Formula; Space group; Theory; Result
Sc3VCo4; P4/mmm; DFT (PBEsol); ΔH_f -0.28 eV atom⁻¹
Ti6PtAl2; P-62m; MACE-MPA-0 (machine-learned potential); bulk modulus K 134 GPa